DFT results

Ru(0001)-(2×2) with 0.25 ML of O in hcp sites, surface Ru atom (bonded to O and 9 Ru, and to C of the adsorbate; 1.1 Å below the adsorbate-free surface's top heavy atom) beside intact adsorbed COS, θ = 0.99 nm⁻²
functional: RPBE ΔSCF on r2SCAN+rVV10 geometries
remark: its lab check passed, but had no case like this; partly dissociated, with a bond stretched by over 18%; at best metastable, as a reacted form is lower
core-level Ru 3d5/2 binding energy (from the Fermi level, calibrated to one measured line): 280.06 eV
core-level Ru 3d5/2 binding-energy shift (relative to the substrate's own line): 0.07 eV

the gas-phase dissociative ionization e⁻ + AlMeBr → AlMe + Br⁺ + 2 e⁻
functional: r2SCAN-D4//ωB97X-D3(BJ)
remark: not checked against measurements
thermochemical threshold energy at 0 K: 15.11 eV

C-substituted O site in an a-Al2O3 stack with W(110) electrodes on both sides and 6.2 more O per square nanometre, mixed Al/W site (1 Al, 3 W), 1.2 Å from the electrode's outermost plane at interface 1, 8.8×10¹³ cm⁻²
functional: HSE06
remark: one site in one model; unstable Bader basins
number of Bader electrons that the electrode gains from the defect: -0.31
Bader charge of the C atom: -1.79 e

aqueous [Fe(OH)2(H2O)4]⁺, distorted octahedral, sextet
functional: B3LYP-D4/C-PCM with no outer waters
bond length from Fe to hydroxide: 1.866 Å
shortest bond length from Fe to water: 2.157 Å
longest bond length from Fe to water: 2.218 Å

gas-phase reaction ZnMe(nPr) → ZnMe + nPr
functional: a collision-limit estimate on r2SCAN-D4//PBE0-D3(BJ)
remark: not checked against measurements
log10 of an upper bound on the high-pressure rate constant in s⁻¹ (200 °C): -10.5
log10 of an upper bound on the high-pressure rate constant in s⁻¹ (300 °C): -5.4
log10 of an upper bound on the high-pressure rate constant in s⁻¹ (400 °C): -1.8

otherwise clean Si(001)-2×1 with its in-plane lattice constant strained by +3.0%, reaction Cl* + H* → HCl(g) (recombinative desorption) at neighbouring atoms of two dimers in one row (Si-Cl and Si-H), surface cell area 2.51 nm²
functional: transition-state theory on HSE06-D3(BJ)//r2SCAN+rVV10
remark: r2SCAN+rVV10 missed its lab check on barriers; a bare dimer is flat rather than buckled in some state; a lower path may exist; on this stretched face a flat dimer may be lower; the products lie above the transition state; the saddle may be that of another motion
log10 of the rate constant of crossing the barrier in s⁻¹ (400 °C): -4.2
log10 of the rate constant of crossing the barrier in s⁻¹ (600 °C): 0.0
log10 of the rate constant of crossing the barrier in s⁻¹ (800 °C): 2.6
log10 of the rate constant of crossing the barrier in s⁻¹ (1000 °C): 4.4

Cu(111) (clean surface), F atom (in F3Ge; bonded to Ge, and to Cu of the surface; one of 2 alike) of reacted GeF4 (split into F3Ge (on Cu) and F (on Cu)), θ = 1.14 nm⁻²
functional: r2SCAN+rVV10
remark: other products may be lower
bond length F-Ge: 1.81 Å
bond length F-Cu (to the surface): 2.21 Å
height above the adsorbate-free surface's top heavy atom: 2.2 Å

Al(CH3)F(ads) on Mo(110)
functional: rev-vdW-DF2
remark: this method missed its lab check; some starts fell apart, so it may be short-lived
formation energy (against Al(s), CH4(g), HF(g) and H2(g)): -2.08 eV

wurtzite Al0.67Sc0.33N with Hf on 12.5% of the cation sites and compensating vacancies on 4.17% of the cation sites, stress-free, one quasi-random Al24Sc16Hf6N48 cell, single domain
functional: PBEsol
remark: not checked against measurements
piezoelectric constant e31: -0.84 C/m²
piezoelectric constant e15: -0.10 C/m²
piezoelectric constant e31,f of a clamped film: -4.71 C/m²

zinc blende GaN with Sc on 37.5% of the cation sites, stress-free, one quasi-random Ga30Sc18N48 cell
functional: r2SCAN
lattice constant a: 4.640 Å

reaction Zn(Me-amd)* → Zn* + Me-amd* on Ir(111), Me-amd: N,N'-dimethylacetamidinate
functional: optB88-vdW//rev-vdW-DF2
remark: this method puts whole depositions too far uphill
reaction energy (each species adsorbed separately): -0.33 eV

bare monoclinic HfO2(-111) substrate, ordered monolayer of the phosphonic acid C12H11O3P (R-PO(OH)2 → RPO3H* + H*, R = biphenyl-4-yl, H* on a surface anion), surface density 2.29 molecules per nm², 1 in each cell
functional: optB88-vdW on rev-vdW-DF2 geometries
remark: not checked against measurements
reaction energy per molecule (from the uncoated surface and the gas, negative if favourable): -4.27 eV

Hf2Si in #140, Si–vacancy pair on the Hf sublattice
functional: r2SCAN
remark: not checked against measurements
migration volume (along c): -0.1 Å³
Vineyard attempt frequency (along c): 14 THz
magnitude of the saddle's imaginary frequency (along c): 2.4 THz

monoclinic P21/c HfO2 with 6.25% cation-site Lu doping and 1.56% of O sites vacant for charge compensation, cell and ions relaxed to zero stress, single Hf30Lu2O63 SQS cell
functional: HSE06
mean static permittivity (at fixed strain): 16.7
lowest principal static permittivity (at fixed strain): 14.3
middle principal static permittivity (at fixed strain): 17.3
highest principal static permittivity (at fixed strain): 18.6

monoclinic (P21/c) ZrO2 with Fe on 6.25% of the cation sites and compensating vacancies on 1.56% of the O sites, stress-free, one quasi-random Zr30Fe2O63 cell
functional: r2SCAN
mean static permittivity (at fixed strain): 20.4
lowest principal static permittivity (at fixed strain): 17.3
middle principal static permittivity (at fixed strain): 21.3
highest principal static permittivity (at fixed strain): 22.5

O interstitial in amorphous In-Ga-Zn-O (In:Ga:Zn = 2:1:1), at a site where it rests at charge 0 as a peroxide ion, with O bonded to In at 2.25 Å, In at 2.30 Å, In at 2.63 Å, and O bonded to In at 2.18 Å, In at 2.29 Å, In at 2.30 Å
functional: HSE06
remark: a learned potential made the glass; not checked against measurements, and a related check on crystals missed; a single hole may be bound too weakly; one site in one model; includes a lasting rearrangement of the glass
transition level below conduction band (0/-1): 0.45 eV
transition level below conduction band (-1/-2): 1.60 eV
transition level above valence band (0/-1): 1.80 eV
transition level above valence band (-1/-2): 0.64 eV